Simulation summary

[DFT-r2SCAN] InGaZnO4 quenched into the amorphous state at 270 K ps⁻¹, In atom (bonded to 5 O; 3.87 Å from the defect) at an O vacancy holding one H (charge +1; as H on metal; the missing O was bonded to 2 In and 1 Ga; nearest metals Ga at 1.9 Å, In at 2.3 Å, In at 2.6 Å, Zn at 2.8 Å and In at 3.1 Å) (remark: not checked against measurements; a learned potential made the glass; without the cell's charged background, about 0.2 eV higher per unit of positive charge; with the core hole its sign may differ): initial-state In 1s core-level binding energy shift relative to the In average in the defect-free film = 0.18 eV, In 1s binding energy shift in the initial-state approximation, relative to the same atom without the defect = 0.19 eV